Computed values

DFT-PBEsol gives MgHCl (P6$_{3}$/mmc, #194) (+2.25% biaxial strain in the (11-20) plane) a cell volume per atom of 20 Å^3/atom. HSE06+D3 gives Ar (R-3m, #166) an incompressibility of 3 GPa. In the lab, Ar (fcc, Fm-3m) shows a bulk modulus of 2.7 GPa (low temperature).